Simulation summary

According to DD-PBE0 on HSE06 geometries, a complex of tin substituting for hafnium and nitrogen substituting for oxygen (SnHf–NO) in monoclinic hafnia in #14 (charge +2, spin 1/2, on the O site with 3 Hf at a mean 2.08 Å, about C1 symmetry, nucleus: O with 1 N at 1.39 Å and 3 Hf at 2.25 to 2.28 Å, 1.39 Å from the atom with the most spin) has a Fermi contact hyperfine coupling a$_{iso}$ of ¹⁷O of -11.9 MHz, a ¹⁷O anisotropic HFCC A$_{aniso}$ (A∥ = A$_{iso}$ + 2A_aniso) of -21.4 MHz, an e²qQ/h for ¹⁷O of -11.5 MHz and an integrated spin magnetization in the atom's Voronoi volume of 0.114 electrons.